Computed values

crystal  symmetry  system  functional  remark  surface energy [J/m2]
orthorhombic Sc₇Y₃O₁₄(011) surface  Amm2, No. 38  -  r²SCAN  -  1.53
monoclinic SnHgAg₂Te₂Se₂(100) surface  C2, No. 5  -  r2SCAN+rVV10  may be polar  0.67
GaZr4N3  P63/mmc  (10-13) surface  r²SCAN  -  2.06
HfTiSe3S  Pm  (001) surface  r²SCAN  -  0.04
monoclinic AuYTe₂(401̄) surface  Cm, No. 8  -  r2SCAN+rVV10  may be polar  0.57
tetragonal Li₆WN₄ (lithium nitridotungstate)  P4₂/nmc, No. 137  (112) surface plane  r²SCAN  -  1.11
hexagonal Cu₂SiO₃(0001) surface  P6₃/mmc, No. 194  -  r²SCAN  -  0.66
cubic NbCuBa₂O₆(110) surface  Fm3̄m, No. 225  -  r²SCAN  -  1.05